PET-OMAD-S (machine-learned potential) predicts that CsRbCa2AsSb in P4mm has a polycrystalline shear modulus in the Voigt-Reuss-Hill approximation of 10.55 GPa, a Young's modulus (Voigt–Reuss–Hill average) of 26.73 GPa, an elastic tensor component C11 of 39.59 GPa, an elastic tensor component C12 of 6.42 GPa, an elastic tensor component C13 of 12.84 GPa and an elastic tensor component C33 of 28.90 GPa.